Computed values

crystal; case; theory; remark; result
hydrogen-terminated Si(001)-2×1 surface; "reaction GeH3SiH3(g) + H* → SiH3* + GeH4(g) (exchange with a surface group; the molecule's Si atom gives one of its own H atoms to the leaving group, and takes the surface's) at a surface Ge atom next to Si, simulation box cross-sectional area: 2.36 nm2"; transition-state theory on HSE06-D3(BJ)//r2SCAN+rVV10; not checked against measurements; "log10(k/s⁻¹) from the adsorbed state at 800 °C 4.0; log10(k/s⁻¹) from the adsorbed state at 1000 °C 5.4"
[Au(C2H8N2)(H2O)2]³⁺(aq) + C2H8N2(aq) ⇌ [Au(C2H8N2)2]³⁺(aq) + 2 H2O; ligand, in any protonation state: ethylenediamine; DLPNO-CCSD(T)/CBS//B3LYP-D4 plus ωB97M-V/SMD solvation with no outer waters; "the same calculation in ωB97M-V/SMD missed its lab check; the method's mean absolute error on like measurements is 9.5 log units"; log10 of the stability constant at 25 °C 40.8
formation of 2 OH* from H2O* and O* on the Al/Ru-terminated (110) facet of RuAl; -; RPBE//rev-vdW-DF2; not checked against measurements; reaction energy relative to isolated adsorbed species, without coadsorbate interactions -0.10 eV
short-circuited metal-ferroelectric-metal capacitor of P4mm PbTiO3(001) with RuO2-terminated SrRuO3(001) as the metal; 17 cation planes thick, ending in PbO, cubic perovskite SrRuO3 strained to fit the film, abrupt single-domain model, with La in place of all the outermost cations at its top interface, polarized away from the top interface, reached by spontaneous reversal from the opposite polarity, at the interface that the polarization points away from; r2SCAN+rVV10; "not checked against measurements; the film reconstructed here"; "N_contacts/A for O(film)–Ru(electrode) 6.6 per nm²; min. contact length (film O to electrode Ru) 1.99 Å; mean interfacial bond length between film O and electrode Ru 1.99 Å; N_contacts/A for La(film)–O(electrode) 26.6 per nm²; min. contact length (film La to electrode O) 2.75 Å; mean interfacial bond length between film La and electrode O 2.75 Å"
a-In–Ga–Zn–O with cation ratio In:Ga:Zn = 10:1:1; "In atom (with a share of the trapped electrons; neighbours O at 2.16, 2.19, 2.27 and 2.32 Å; nearest metal In at 2.99 Å; 2.04 Å from the defect) at an O vacancy holding one H (charge -1; as H on metal; the missing O was bonded to 4 In; nearest metals In at 2.0 Å, In at 2.0 Å, In at 2.5 Å, In at 2.5 Å and Zn at 3.4 Å)"; r2SCAN ΔSCF; "not checked against measurements; a learned potential made the glass; it may ionize in a larger cell; metals trap two of the electrons, and in HSE06 such forms are almost never as stable as charge +1; without the cell's charged background, about 0.2 eV higher per unit of positive charge"; In 3d XPS binding energy shift vs. the mean over In atoms in the defect-free film -0.56 eV
a-SiO2 at a surface coverage of 4.1 OH/nm²; "reaction (O)2Si(SiCl3)Cl* + H2O → (O)2Si(SiCl3)(OH)* + HCl (co-reactant's ligand exchange; following O-H* + Si2Cl6 → O-Si(SiCl3)Cl2* + HCl and then O-H* + O-Si(SiCl3)Cl2* → (O)2Si(SiCl3)Cl* + HCl; the grafted Si is bonded to two O of the surface; SiCl3 = trichlorosilyl), simulation box cross-sectional area: 1.45 nm2"; r2SCAN+rVV10; "this method missed its lab check on barriers; a higher saddle may lie on the way; one patch of a glass that a learned potential made"; "barrier height ΔE‡ referenced to the adsorbed reactant state 0.71 eV; ΔE‡ relative to separated reactants 0.14 eV; E(TS) − E(adsorbed products) 0.74 eV"
hexagonal GaN; zinc at the gallium position complexed with an interstitial fluorine atom, Q = -1, S = 1/2, point group ~Cs; PBEsol on HSE06 geometries; -; "total spin-up minus spin-down population of the F atoms 0.09 electrons; total spin-up minus spin-down population of the Ga atoms 0.01 electrons; total spin-up minus spin-down population of the N atoms 0.91 electrons; total spin-up minus spin-down population of the Zn atoms 0.01 electrons"
aqueous germanium–hydrogen bond oxidation in the Ge(GeH3)(SiH3)2–H cluster model of SiGe with H2O2 as the oxidant; etchant conc. 1 M, single-step oxidation, 3 added explicit H₂O; PBE0-D3(BJ)/SMD//B3LYP-D4; this method missed its lab check; "complexation free energy at 25 °C (reactant complex minus separated reactants) 27.2 kJ mol⁻¹; G_TS − G_reactants (separated reactants) for forming Ge-O and H-O, breaking Ge-H and O-O and transferring H, at 25 °C 123.3 kJ mol⁻¹; Gibbs free energy of the product complex relative to the separated reactants at 25 °C -327.7 kJ mol⁻¹"
diamond (Fd-3m) with B on 3.12% of the C sites (5.5×10²¹ cm⁻³); periodic array of neutral dopants, at the undoped r2SCAN lattice, no spin-orbit coupling; TASK on r2SCAN geometries; the same calculation in HSE06 missed its lab check; calculated Δ(E_C − E_V) on doping for the host-like band edges -0.135 eV
rearranged form of bare monoclinic HfO2(001), then modified (added HCl: 8.5 per nm²); recoil ejection of HCl from the surface, 0 K, 1.06 nm² cell, kick of HCl as one unit along the outward surface normal, not covalently bound, Cl outermost; r²SCAN; -; "initial Cl-H bond length within the group 1.29 Å; H-Cl distance at its nearest contact with the surface (before the kick) 2.28 Å; total QTAIM charge of the group prior to recoil -0.03 e; Bader charge on the kicked Cl atom before the kick -0.39 e"
Ru(CH2CHCHCH2)(PhEt) adsorbed on Ru(0001) precovered with 7.5 NH per nm²; 1.59 nm² cell, PhEt: ethylbenzene; optB88-vdW//rev-vdW-DF2; "the same calculation in rev-vdW-DF2 missed its lab check on clean surfaces; an adsorbate's ring lies on the surface, and has nearly left its metal; a bond is so stretched that an adsorbate may be little more than its pieces; the layer has a lower arrangement that the search missed"; ΔE_ads relative to the clean surface (positive = weaker adsorption) 1.91 eV
reaction C2H2* → 2 CH* on Si-terminated ZrSi2(021) (axes c < a < b); -; optB88-vdW//rev-vdW-DF2; the same calculation in rev-vdW-DF2 missed its lab check; "E_a from the adsorbed reactant 1.17 eV; E_a,app (from the gas-phase reactant) -1.29 eV"
a-In–Ga–Zn–O with cation ratio In:Ga:Zn = 1:3:6; "Ga atom (bonded to 4 O; 3.95 Å from the defect) at interstitial H (charge +1; as a hydroxyl; nearest metals Zn at 2.5 Å, Zn at 2.5 Å, Zn at 2.6 Å, Ga at 3.1 Å and In at 3.6 Å)"; LAK on r2SCAN geometries; "such values missed their lab check; a learned potential made the glass; includes a lasting rearrangement of the glass"; ⁷¹Ga NMR quadrupolar coupling parameter C_Q 15.3 MHz
β-Si3N4(0001) with 6.0 NH2 and 6.0 NH per nm²; band of the antisymmetric Si-N stretch of NH bonded to two Si (one mode per cell) at the reacting site after the step Ru(dmbd)(CO)3 → Ru(dmbd)(CO)2* + CO (dmbd = 2,3-dimethylbutadiene), 1.5 nm² cell; r2SCAN+rVV10; "not checked against measurements; the product may have lower forms"; absolute IR intensity A per cell (E-field perpendicular to the surface) 0.1 km/mol
amorphous Ga-Zn oxide (Ga:Zn = 5:1); "Zn atom (with a share of the trapped electrons; neighbours O at 1.93, 2.00 and 2.12 Å; nearest metal Ga at 2.58 Å; 1.67 Å from the defect) at an O vacancy with one H 2.4 Å away (charge -1; as H on metal; the missing O was bonded to 2 Ga and 1 Zn; the metals nearest to the vacant site are Ga at 1.5 Å, Zn at 1.7 Å, Ga at 2.1 Å, Ga at 2.6 Å and Ga at 2.9 Å)"; LAK ΔSCF on r2SCAN geometries; "not checked against measurements; a learned potential made the glass; metals trap two of the electrons; without the cell's charged background, about 0.2 eV higher per unit of positive charge"; Zn 2p XPS binding energy shift vs. the mean over Zn atoms in the defect-free film -0.52 eV
single O atom inserted into amorphous Ru46W28N26; single model, transition state limiting the easiest long-range path, neighbours W (1.95 Å), Ru (1.98 Å), Ru (2.00 Å), ZPE not included; RPBE on rescaled r2SCAN geometries; "not checked against measurements; the glass itself settled at a site, which makes this unsure; a most stable site has a host atom moved to another place, and a lower one may have been missed; for H in metallic glasses such barriers are mostly above the measured ones; a learned potential made the glass"; diffusivity activation energy (E_a) 1.99 eV